Computed values

With LAK on r2SCAN+rVV10 geometries, we obtain for 2H-MoS2 (space group P63/mmc) with Cl replacing 1.56% of the S atoms (5.8×10²⁰ cm⁻³) (bulk van der Waals crystal, ordered neutral dopants, lattice fixed at undoped-host r2SCAN+rVV10 values, m (Cs) site, without spin-orbit coupling) (remark: not checked against measurements; another form is close in energy, and other methods may prefer it) a proportion of the CBM wavefunction residing on Cl of 1.6 % and a CB edge exchange splitting (minority spin minus majority spin) of 0.002 eV.